DFT results

Crystal  Space group  System  Theory  Computed E_gap [eV]
N2O3Zr3  Cmc21  -2% biaxial strain in the (100) plane  DFT (PBEsol)  2.63